DFT results

Q: What does r²SCAN give for hafnium titanium vanadium nitride (HfTi3VN5) (Cm) (+1% biaxial strain in the (100) plane)?
A: The lattice parameter along the a axis is 9.979 angstrom, the cell length b is 3.067 angstrom, the c-axis lattice parameter is 7.509 angstrom, the theoretical density is 7.379 g/cc, the average nearest-neighbor distance is 2.076 angstrom and the distance from hafnium to the closest atom in its first coordination shell is 2.131 angstrom.

Q: What does PBE give for BeHfP2 (R3m) (at 1 GPa)?
A: The lattice parameter along the a axis is 3.787 angstrom, the c-axis lattice parameter is 18.99 angstrom, the theoretical density is 5.271 g/cc, the average nearest-neighbor distance is 2.301 angstrom and the mean distance d_avg of the 4 nearest atoms from the Be site is 2.242 angstrom.

Task: estimate the PBE+D3(BJ) result for AsNbS4 (P-6m2) (on the lattice of SbNbS4).
Answer: density of states within about 0.2 eV of the Fermi energy 0.812 states/eV per atom

Q: What does PBE+D3 give for InBAs2 (P3m1)?
A: The calculated band gap is 0.00 eV.

Q: What does LDA give for ordered NbWS0.5Se3.5 (P3m1)?
A: The cell volume per atom is 19.9 Å3/atom.

Task: estimate the PBEsol result for ordered Ga0.75Al0.25N (Cm) (on the lattice of In3AlN4).
Answer: hole effective mass (harmonic mean over directions) 0.237 m₀

Task: estimate the PBEsol result for ordered Sc0.5Al0.5N (C2/m).
Answer: cell volume per atom 9.8 Å3/atom

Q: What does r²SCAN give for TaW2ReS8 (P2/m) (remark: doubtful: it includes the strain energy of another functional's geometry)?
A: The formation enthalpy is -0.65 eV/atom.